First-principles data

formula	symmetry	method	remark	net spin moment [μB/atom]
BaNiC	I4/mmm	r²SCAN	-	0.00
ZnPtO2	R-3m	r²SCAN	-	0.00
Sc2CHF	R-3m	r2SCAN+rVV10	-	0.00
Zr$_{12}$Nb$_{3}$Ni$_{15}$In$_{10}$Bi$_{5}$	C2	revTPSS	-	0.00
La$_{3}$Re$_{3}$O$_{11}$	Pn$\bar{3}$	PBEsol	-	0.00
Al$_{2}$MoO$_{5}$	P$\bar{1}$	r²SCAN	-	0.00
Zn$_{3}$Sb$_{2}$P$_{4}$	Pc	r2SCAN+rVV10	-	0.00
GaSiAsO5	P21/c	r2SCAN+rVV10	-	0.00
Nb$_{3}$As$_{4}$	P6$_{3}$/mmc	r2SCAN+rVV10	-	0.00
NbIn$_{5}$Al	Pm	r²SCAN	-	0.00
W$_{2}$Mo$_{6}$OsC$_{9}$	P$\bar{6}$2m	r²SCAN	-	0.00
Pr2Mn4GeSiC2	Amm2	r²SCAN	4f moments left out	0.00